DFT results

NH₂/NH-terminated a-Si₃N₄ (4.3 NH₂ nm⁻², 4.3 NH nm⁻²), etch step (*N)2SiF2 + HF(g) + HF(g) → (*N)SiF3 + *NH + HF(g) (HF breaking the Si-N back bond, with a second HF as the proton's relay; once the site has reacted with 1 HF), at the silicon atom that originally has 1.59 and 1.60 Å Si-F bonds and 1.71 and 1.73 Å Si-N bonds, losing the 1.71 Å bond, 1.16 nm² per cell; r2SCAN+rVV10 (remark: not checked against measurements; a proton is already shared or passed in the adsorbed state; one patch of a glass that a learned potential made; one site of one small amorphous model; the surface is metastable, as it has a lower form); coadsorption energy E_coads of both reactant molecules (negative = bound): -1.67 eV
α-Al₂O₃(0001) hydroxylated to a bridging OH coverage of 15.3 nm⁻², etch step *Al + *OH + HF(g) + H2O(g) → *Al-F + H2O(g) + H2O(g) (HF turning OH into H2O, with H2O as the proton's relay), 1.37 nm² surface cell; HSE06-D3(BJ)//r2SCAN+rVV10 (remark: not checked against measurements); coadsorption energy of the two molecules before reaction (negative = bound): -1.30 eV; reaction energy ΔE = E(separated products) − E(separated reactants), best site found: -0.66 eV
low quartz SiO₂(10-10) with 7.6 vicinal silanols per square nanometre, etch step (*O)3Si(OH) + HF(g) + NH3(g) → (*O)2SiF(OH) + *OH + NH3(g) (HF breaking the Si-O back bond, with NH3 as the proton's relay), 1.31 nm² surface cell; r2SCAN+rVV10 (remark: not checked against measurements; a proton is already shared or passed in the adsorbed state); coadsorption energy E_coads of both reactant molecules (negative = bound): -1.83 eV
Ge(111), with one H on each top Ge atom, etch step (*Ge)SiH(OH)2 + HF(g) + H2O(g) → *GeH + H2O(g) + SiHF(OH)2(g) (HF breaking the last Si-Ge back bond, with H2O as the proton's relay), 1.25 nm² cell; rev-vdW-DF2//r2SCAN+rVV10 (remark: not checked against measurements); coadsorption energy E_coads of both reactant molecules (negative = bound): -1.09 eV; E_rxn (non-interacting products minus non-interacting reactants): -1.08 eV; E(adsorbed products) − E(separated reactants): -1.70 eV; product desorption energy (total for both gas molecules): 0.62 eV
fluorinated rutile TiO₂(110) surface with 5.2 terminal and 5.2 bridging F atoms per nm², etch step *TiF2 + *O + HF(g) + H2O(g) → *TiF2-F + *O-H + H2O(g) (HF splitting its H-F bond over TiF2 and O, with H2O as the proton's relay), site with one Ti having initial d(Ti–O) = 1.86, 1.90, 1.90, 2.02 Å and d(Ti–F) = 1.97, 1.97 Å, cell area 1.15 nm²; r2SCAN+rVV10 (remark: not checked against measurements; sensitive to the slab's thickness; the surface is metastable, as it has a lower form); coadsorption energy of the two molecules before reaction (negative = bound): -0.90 eV; energy of the separated products relative to the separated reactants: 0.43 eV
hydroxylated wurtzite ZnO(10-10), with 3.0 terminal OH, 3.0 bridging OH and 3.0 H2O per nm², etch step *Zn + *OH + HF(g) + HF(g) → *Zn-F + HF(g) + H2O(g) (HF turning OH into H2O, with a second HF as the proton's relay), 1.34 nm² surface cell; RPBE//r2SCAN+rVV10 (remark: not checked against measurements); coadsorption energy E_coads of both reactant molecules (negative = bound): -0.39 eV; E_rxn (non-interacting products minus non-interacting reactants): -0.39 eV; E(adsorbed products) − E(separated reactants): -1.05 eV; product desorption energy (total for both gas molecules): 0.66 eV
amorphous Si₂N₂O with NH₂, OH and NH surface densities of 1.7, 3.4 and 3.4 nm⁻², respectively, etch step (*NH)2(*O)SiF + HF(g) + NH3(g) → (*NH)(*O)SiF2 + *NH2 + NH3(g) (HF breaking the Si-N back bond, with NH3 as the proton's relay), Si site with initial bond lengths Si–F 1.59 Å, Si–O 1.64 Å, Si–N 1.69 and 1.71 Å, 1.71 Å bond cleaved, 1.18 nm² cell; rev-vdW-DF2//r2SCAN+rVV10 (remark: not checked against measurements; a proton is already shared or passed in the adsorbed state; one patch of a glass that a learned potential made; one site of one small amorphous model; the surface is metastable, as it has a lower form); coadsorption energy E_coads of both reactant molecules (negative = bound): -1.58 eV
OH-functionalized amorphous Ta₂O₅ at 4.7 OH/nm², etch step *Ta + *OH + HF(g) + H2O(g) → *Ta-F + H2O(g) + H2O(g) (HF turning OH into H2O, with H2O as the proton's relay), at a site with one Ta that starts bonded to O at 1.88, O at 1.89, O at 1.90, O at 1.91 and O at 2.05 Å, 1.27 nm² cell; rev-vdW-DF2//r2SCAN+rVV10 (remark: not checked against measurements; one patch of a glass that a learned potential made; the surface is metastable, as it has a lower form); coadsorption energy E_coads of both reactant molecules (negative = bound): -1.47 eV; E_rxn (non-interacting products minus non-interacting reactants): -0.41 eV; reaction energy E_rxn (separated reactants to separated products, best of the sites sampled): -0.53 eV; E(adsorbed products) − E(separated reactants): -1.87 eV
NH₂/H-terminated GaN(10-10) (one NH₂ per surface Ga, one H per surface N), etch step *Ga + *NH + HF(g) + H2O(g) → *Ga-F + *NH-H + H2O(g) (HF splitting its H-F bond over Ga and NH, with H2O as the proton's relay), 0.99 nm² surface cell; HSE06-D3(BJ)//r2SCAN+rVV10 (remark: not checked against measurements); coadsorption energy E_coads of both reactant molecules (negative = bound): -1.45 eV; E_rxn (non-interacting products minus non-interacting reactants): 1.81 eV; reaction energy E_rxn (separated reactants to separated products, best of the sites sampled): 0.91 eV; E(adsorbed products) − E(separated reactants): 0.96 eV
Si₀.₅Ge₀.₅(100) with Si–Ge dimers carrying OH on Si and H on Ge, on alternate sides of the row, etch step (*Ge)(*GeH)(*Si)Si(OH) + HF(g) + HF(g) → (*Ge)(*GeH)(*Si)SiF + HF(g) + H2O(g) (HF replacing OH, with a second HF as the proton's relay), Si site with initial d(Si–O) = 1.66 Å, d(Si–Si) = 2.37 Å, d(Si–Ge) = 2.39, 2.46 Å, 1.22 nm² supercell; ωB97M-V//r2SCAN+rVV10 (remark: not checked against measurements; one random arrangement of the alloy); coadsorption energy of the two molecules before reaction (negative = bound): -1.05 eV; energy of the separated products relative to the separated reactants: -0.39 eV; reaction energy to the adsorbed products, referenced to the separated reactants, excluding desorption: -1.24 eV; ΔE_des for both gaseous products: 0.84 eV
hydroxylated monoclinic HfO2(001), with 7.6 bridging OH per nm², etch step *Hf + *OH + HF(g) + NH3(g) → *Hf-F + H2O(g) + NH3(g) (HF turning OH into H2O, with NH3 as the proton's relay), 1.06 nm² cell; HSE06-D3(BJ)//r2SCAN+rVV10 (remark: not checked against measurements); coadsorption energy of the two molecules before reaction (negative = bound): -1.26 eV; energy of the separated products relative to the separated reactants: 0.48 eV; reaction energy ΔE = E(separated products) − E(separated reactants), best site found: -0.40 eV